DFT results

hexagonal WHfO2 in P-6 by PBE => cell volume per atom 12 A^3/atom